We ran transition-state theory on optB88-vdW//r²SCAN+rVV10 on the reaction Ge-H* + SiH3Me → Ge-SiH2Me* + H2 (SiH3Me = methylsilane) on H/Ge(100)-(2×1) at one H per dimer atom (A = 1.28 nm², P = 10 Pa) (remark: not checked against measurements; other bonds change too) and found that its log10 of the rate constant of desorption of the gaseous product in s⁻¹ (250 °C) is 12.6.